Crystal & Case & Theory & Remark & Result \\
\hline
4H-SiC & Cl–vacancy complex (Cl_C–V_C), 4H host, C1-symmetric defect of net charge +2 & PBEsol at r2SCAN's lattice & - & mean distance from Cl to 3 Si neighbours (for the defect's Cl) 2.260 Å \\
reaction Ru(tmm)(CO)3* → Ru(CH2C(CH)CH2)(CO)3* + H* on Al-terminated RuAl(100) precovered with 16.1 H per nm² & 1.61 nm² cell, tmm: trimethylenemethane & harmonic transition-state theory on rev-vdW-DF2 & this method missed its lab check on clean surfaces' barriers; any barrier to entering the layer is left out; may be too fast, as any rise to the separated fragments isn't counted & log10 of the reaction probability per collision from the gas (300 °C, if the layer doesn't block it) 0.0 \\
Ca-Hf co-doped h-BN-like AlN (8.33% Ca, 8.33% Hf of cation sites), constrained to be planar & lattice-matched in plane to wurtzite (0001), biaxially strained by 0%, one SQS supercell (Al40Ca4Hf4N48) & HSE06 on r2SCAN+rVV10 geometries & not checked against measurements & energy relative to the wurtzite film 363.0 meV per formula unit \\
a-In–Ga–Zn–O with cation ratio In:Ga:Zn = 1:1:2 & O atom (bonded to 2 In and 2 Zn; 3.87 Å from the defect) at an O vacancy holding two H (charge +2; as one H on metal and a hydroxyl; the missing O was bonded to 2 In and 2 Zn; nearest metals Zn at 1.9 Å, In at 2.2 Å, In at 2.5 Å, Zn at 2.6 Å and Ga at 3.3 Å) & HSE06 on r2SCAN geometries & such values missed their lab check; a learned potential made the glass & quadrupole coupling C_Q of ¹⁷O -2.22 MHz \\
a-In–Ga–Zn–O with cation ratio In:Ga:Zn = 2:1:3 & O atom (neighbours Ga at 1.92 Å (which has 5 O), Zn at 1.98 Å (5 O), Zn at 1.98 Å (4 O), Ga at 2.14 Å (4 O); 2.7 Å from the defect) at an O vacancy (charge 0; the missing O was bonded to 1 In, 1 Ga and 2 Zn; nearest metals Ga at 1.7 Å, In at 1.9 Å, Zn at 2.0 Å, Zn at 2.6 Å and Ga at 2.8 Å), 1 eV line broadening, absolute energy scale set by the measured peak of ZnO & LAK with a full core hole on r2SCAN geometries & such values missed their lab check; a learned potential made the glass; it may ionize in a larger cell & onset of the O K-edge absorption (where the cross-section reaches 0.25 Mb) 531.81 eV; centroid of the O K-edge absorption (over 528 to 548 eV) 539.06 eV; peak energy of the O K-edge absorption (1st of 3 peaks) 533.1 eV; peak energy of the O K-edge absorption (2nd of 3 peaks) 540.3 eV; peak energy of the O K-edge absorption (3rd of 3 peaks) 542.4 eV \\
reaction Si2H6* → 2 SiH3* on Si-terminated TaSi2(10-12) precovered with 7.9 CH3O per nm² & cell cross-section 1.53 nm^2 & harmonic transition-state theory on optB88-vdW//rev-vdW-DF2 & the same calculation in rev-vdW-DF2 missed its lab check on clean surfaces' barriers; the layer has a lower arrangement that the search missed; the surface itself rearranges; counts from the reactant's rearranged layer; the top may be too high, as its layer is in a higher form than the reactant's; the search may have missed a lower arrangement of the layer; may include a further rebuilding of the surface; any barrier to entering the layer is left out & log10 of the reaction probability per collision from the gas (300 °C, if the layer doesn't block it) -20.9 \\
the reaction cyclo[C(CH3)(SiI2)CHCHCHCH]* → cyclo[C(CH3)(SiI)CHCHCHCH]* + I* on Sc/Si-terminated ScSi(010) (axes c < a < b) & - & harmonic transition-state theory on r2SCAN+rVV10//rev-vdW-DF2 & the same calculation in rev-vdW-DF2 missed its lab check on barriers; a pose with a barely broken bond is lower; further bonds break past the saddle & log10 of the forward rate constant in s⁻¹ (200 °C) 10.0; log10 of the forward rate constant in s⁻¹ (300 °C) 10.4; log10 of the forward rate constant in s⁻¹ (400 °C) 10.7 \\
elementary step N2O* ⟶ N2* + O* on a Ru(0001) surface precovered with 2,3-dimethylbutadiene at 1.3 nm⁻² & 1.59 nm² cell, dmbd: 2,3-dimethylbutadiene & optB88-vdW//rev-vdW-DF2 & not checked against measurements & reaction energy (each species adsorbed separately) -2.97 eV \\